Simulation summary

compound & symmetry & case & functional & remark & result \\
\hline
HfO2 & Pca21 & C migration by the interstitial mechanism, polar orthorhombic, charge +4 & HSE06 & - & energy barrier for migration along [0 0 1] 0.88 eV \\
monoclinic FeS₂C₂N₂ & C2/m, #12 & - & r2SCAN+rVV10 & - & net magnetization 0.00 μB/atom \\
Mg3ZnO4 & Pmmm & O vacancy, site 2s at 0.5 0 0.24 & HSE06 & further charges may be stable & (2+/+) level relative to the valence band maximum 2.28 eV; (2+/+) level's depth below the conduction band minimum 2.60 eV; (+/0) level relative to the valence band maximum 2.72 eV; (+/0) level's depth below the conduction band minimum 2.16 eV \\
triclinic GaPSeS₃ & P1, #1 & hydrogen in an interstitial position & DD-RSH-CAM & - & (+/-) level relative to the valence band maximum 2.21 eV; (+/-) level's depth below the conduction band minimum 1.46 eV \\